Computed values

r2SCAN with a full core hole gives an O atom (neighbours Zn at 1.91 Å (which has 4 O), In at 2.09 Å (5 O), In at 2.11 Å (5 O); 2.46 Å from the defect) at an O vacancy (charge 0; the missing O was bonded to 2 In and 1 Ga; nearest metals Ga at 1.5 Å, In at 1.7 Å, In at 2.5 Å, Ga at 2.8 Å and Zn at 3.1 Å) in amorphous In-Ga-Zn oxide (In:Ga:Zn = 2:3:1) (remark: such values missed their lab check; a learned potential made the glass) an O K-edge NEXAFS onset shift referenced to the same atom without the defect of 0.08 eV and a shift in the center of gravity of the O K-edge absorption relative to the same atom without the defect of -0.20 eV. HSE06-D3(BJ)//r2SCAN+rVV10 predicts that the etch step (*N)SiF3 + HF(g) + NH3(g) → *NH + NH3(g) + SiF4(g) (HF breaking the last Si-N back bond, with NH3 as the proton's relay; once the site has reacted with 2 HF) on amorphous Si3N4 substrate covered with NH2 at 4.3 per nm² and NH at 4.3 per nm² (surface Si with pre-reaction bonds to F of 1.58, 1.58 and 1.58 Å and to N of 1.67 Å, of which the 1.67 Å one breaks, lateral cell area 1.16 nm²) (remark: r2SCAN+rVV10 missed its lab check on barriers; its edge-sharing tetrahedra may be unusually reactive; one patch of a glass that a learned potential made; one site of one small amorphous model; the surface is metastable, as it has a lower form) has an activation energy Ea with respect to the adsorbed reactant state of 0.72 eV, an energy of the transition state with respect to the infinitely separated reactants of -0.55 eV, a reverse activation energy from an intermediate of 0.46 eV and a maximum energy increase from any state to any later state along the reaction path, counting desorption of 1.30 eV. transition-state theory on r2SCAN+rVV10 gives a single Pd adatom at an A step (with a square microfacet) of Al(111) (remark: this method missed its lab check on barriers; the adatom is metastable, as it's lower once it enters or rearranges the surface) an edge-diffusion jump rate per path along the base of the step at 25 °C of 31 s⁻¹, an edge-diffusion jump rate per path along the base of the step at 100 °C of 5200 s⁻¹, an edge-diffusion jump rate per path along the base of the step at 250 °C of 1.8e+06 s⁻¹ and an edge-diffusion jump rate per path along the base of the step at 400 °C of 4.5e+07 s⁻¹. HSE06-D3(BJ)//r2SCAN+rVV10 gives the reaction O-H* + Zr(NEt2)4 → O-Zr(NEt2)3* + HNEt2 (first ligand exchange) on monoclinic ZrO2(-111) hydroxylated to 4.5 bridging OH/nm² (lateral cell size 1.33 nm²) (remark: not checked against measurements; includes a rearrangement of the surface) a reactant adsorption energy (negative if bound) of -2.39 eV. PBEsol ΔSCF on r2SCAN+rVV10 geometries gives a Si atom (bonded to 3 H and Si) of intact adsorbed Si2H6 on clean m-HfO2(-111) (at a coverage of 0.76/nm²) (remark: its lab check passed, but had no case like this; at best metastable, as a reacted form is lower) a BE(Si 2p3/2) relative to E_vac of the surface prior to adsorption (single-line experimental calibration) of 104.90 eV. r2SCAN predicts that the C interstitial near the SiO2/4H-SiC(11-20) interface (0.7 Å into the amorphous SiO2 from interface 2, bonded to 1 C + 1 O at charge +2, bonded to 1 O + 2 Si at charge -2, Fermi level at the VBM of 4H-SiC, against graphite) (remark: one site in one model; a lower electronic state wasn't relaxed; includes a wider rearrangement of the stack; the defect moves or rebonds away from this site; its depth differs with its charge; not checked against measurements) has a formation energy for a defect charge of -2 of 8.13 eV. r2SCAN predicts that a Ga atom (neighbours O at 1.83, 1.83, 1.86 and 1.95 Å; nearest metal Ga at 2.75 Å; 3.12 Å from the defect) at an O vacancy (charge +2; the missing O was bonded to 3 Ga; nearest metals Ga at 2.2 Å, Ga at 2.6 Å, Ga at 2.9 Å, Ga at 3.1 Å and Ga at 3.1 Å) in amorphous In-Ga oxide (In:Ga = 1:5) (remark: such values missed their lab check; a learned potential made the glass) has a C_Q (e²qQ/h) of ⁷¹Ga of 19.6 MHz and a quadrupole asymmetry parameter η of 0.34. r2SCAN+rVV10 predicts that a surface Y atom (bonded to 5 O, and to 2 O of the adsorbate; 1.4 Å below the adsorbate-free surface's top heavy atom) beside reacted acetylacetone (enol) (split into C5H7O2 (on Y) and H (on O)) on OH-terminated bixbyite Y2O3(111) with a bridging OH density of 3.1 nm⁻² (at a coverage of 0.52/nm²) (remark: other products may be lower) has a distance from Y to its nearest bonded O neighbour of 2.17 Å, a d_max(Y–O) of 2.49 Å, a smallest r(Y–O) to the adsorbed species of 2.39 Å and a max. Y-O bond length (substrate-adsorbate) of 2.72 Å.